Within MACE-MPA-0 (machine-learned potential), Cu3Ag6In2 in C2/m (on the lattice of Au3Ag6In2) is found to have a Hill shear modulus of 12.01 GPa, a Hill Young's modulus EH of 33.30 GPa, a polycrystalline Poisson's ratio ν (Hill average) of 0.387, a longitudinal acoustic velocity (polycrystalline average) of 2.742 km s⁻¹, a vt (polycrystal) of 1.179 km s⁻¹ and a Debye characteristic temperature from elastic data of 149.6 K.
Within PET-OMat-S (machine-learned potential), W4NiGaS8 (tungsten nickel gallium sulfide) in F-43m, no. 216 is found to have a Hill shear modulus of 19.63 GPa, a Hill Young's modulus EH of 55.66 GPa, a second-order elastic constant C11 of 160.6 GPa, a second-order elastic constant C12 of 88.54 GPa, a second-order elastic constant C44 of 12.76 GPa and a polycrystalline Poisson's ratio ν (Hill average) of 0.418.
Within r2SCAN, I1 O6 Pt1 Rb1 in P312, no. 149 is found to have a Hill shear modulus of 26.82 GPa, a Hill Young's modulus EH of 70.01 GPa, a second-order elastic constant C11 of 168.1 GPa, a second-order elastic constant C12 of 87.46 GPa and a second-order elastic constant C13 of 21.91 GPa.
Bi3 Sb1 Si2 Zn2 in C2, no. 5 was studied in PBEsol, where its Hill shear modulus equals 23.55 GPa, its Hill Young's modulus EH equals 60.72 GPa, its polycrystalline Poisson's ratio ν (Hill average) equals 0.289, its longitudinal acoustic velocity (polycrystalline average) equals 3.466 km s⁻¹, its vt (polycrystal) equals 1.887 km s⁻¹ and its Debye characteristic temperature from elastic data equals 203.1 K.